First-principles data

* Ti3O4 in I4/mmm: PBE shear modulus 109 GPa, Young's modulus (Y) 281 GPa
* I1 Ir1 Se1 in P3m1: HSE06 computed VBM–CBM gap 1.2 eV
* HfAl4C4 (hafnium aluminum carbide) in P-3m1: r2SCAN average volume per atom 12 Å3/atom
* TlCrCl3 in Cc: r²SCAN+U+rVV10 maximum altermagnetic spin splitting 0.21 eV, mean altermagnetic band splitting 0.066 eV, stabilization energy of the best altermagnetic state over the best non-altermagnetic state 17.4 meV per magnetic atom
* alpha-Bi2O3: PBE computed VBM–CBM gap 1.8 eV; vs observed: band gap = 2.8 eV (approximate)
* Rb2PdCr9S16 (rubidium palladium chromium sulfide) in P-1: r2SCAN average volume per atom 19 Å3/atom
* Ba2CdP2 (barium cadmium phosphide) in Cmc21: HSE06 formation energy -1.0 eV per atom
* K2TaCl7 in C2/c: r²SCAN+rVV10 formation energy -1.9 eV per atom
* AuXeF7 in P1: r²SCAN+D4 ρ 5.02 g/cm^3, formation energy with respect to competing phases 29 meV per atom
* BaGeBr6 in R-3: rev-vdW-DF2 ρ 4.84 g/cm^3, formation energy with respect to competing phases 128 meV per atom
* Rb4F7 in I23: r2SCAN ρ 3.64 g/cm^3, formation energy with respect to competing phases 70 meV per atom, atomisation energy per atom 2.95 eV per atom
* GeW3O8 in P3m1: r2SCAN shear modulus 145 GPa, Young's modulus (Y) 358 GPa
* MgIn2ZrN4 (magnesium indium zirconium nitride) in Pmn21: r2SCAN magnetization M 0.0 μB per atom
* GdCuW2O8 (gadolinium copper tungsten oxide) in P2/c: r²SCAN+U (remark: the magnetic order is undecided) maximum local magnetic moment 6.85 μB, saturation magnetic polarisation Js 0.00 T, lowest energy among non-FM spin configurations, referenced to FM 0.0 meV per magnetic atom
* Pt1 Rh1 Si1 Sn1 Y1 in P4/nmm, pair: Pt Rh: PET-MAD scaled to r²SCAN, in a cluster expansion on structures that the potential relaxed and DFT didn't (remark: or higher) T for full site disorder (MLIP-based CE, DFT-scaled) 4000 K
* H2 Mn1 Ni1 O4 in Pm: r²SCAN+U+rVV10 average volume per atom 8 Å3/atom